Calculations on ZrHfNbN3 in P3m1 (-2.25% biaxial strain in the (0001) plane) with HSE (remark: without LO-TO splitting) yield a maximum zone-center phonon frequency (no LO-TO splitting) of 569 cm⁻¹.
Calculations on YWO4 in Cmmm (-3% biaxial strain in the (001) plane, other dimensions held) with PET-OMAD-S (machine-learned potential) (remark: without LO-TO splitting) yield a maximum zone-center phonon frequency (no LO-TO splitting) of 847 cm⁻¹.
Calculations on GeSi5 in P3m1 (at 1 GPa) with r²SCAN (remark: without LO-TO splitting) yield a maximum zone-center phonon frequency (no LO-TO splitting) of 513 cm⁻¹.
With PET-OMAD-S (machine-learned potential), we obtain for Ge$_{2}$N$_{2}$O in I4/mmm (remark: without LO-TO splitting) a maximum zone-center phonon frequency (no LO-TO splitting) of 927 cm⁻¹.
Calculations on Rh$_{2}$CuAl$_{9}$ intermetallic in P$\bar{3}$m1 with HSE12s (remark: without LO-TO splitting) yield a maximum zone-center phonon frequency (no LO-TO splitting) of 403 cm⁻¹.
Calculations on ZrIr$_{2}$Zn intermetallic in P4/mmm with r²SCAN (remark: without LO-TO splitting) yield a maximum zone-center phonon frequency (no LO-TO splitting) of 221 cm⁻¹.
Calculations on B$_{4}$N$_{3}$P in Cm with GGA-PBEsol (remark: without LO-TO splitting) yield a maximum zone-center phonon frequency (no LO-TO splitting) of 1057 cm⁻¹.
With r²SCAN, we obtain for dolomite-type BaB$_{2}$SnO$_{6}$ (remark: without LO-TO splitting) a maximum zone-center phonon frequency (no LO-TO splitting) of 1240 cm⁻¹.
With GGA-PBEsol, we obtain for Zn4SSe3 in Cm (-0.5% biaxial strain in the (001) plane) (remark: without LO-TO splitting) a maximum zone-center phonon frequency (no LO-TO splitting) of 305 cm⁻¹.
With GGA-PBEsol, we obtain for Na2MoO2Se2 in C2/c (on the lattice of Na2MoO2S2) (remark: without LO-TO splitting) a maximum zone-center phonon frequency (no LO-TO splitting) of 880 cm⁻¹.
With GGA-PBEsol, we obtain for NbNi intermetallic in P4/mmm (same cell size and shape as VNi) (remark: without LO-TO splitting) a maximum zone-center phonon frequency (no LO-TO splitting) of 347 cm⁻¹.
With PET-MAD-S 1.6 (machine-learned potential), we obtain for Sr2BN2H in R-3m (remark: without LO-TO splitting) a maximum zone-center phonon frequency (no LO-TO splitting) of 1721 cm⁻¹.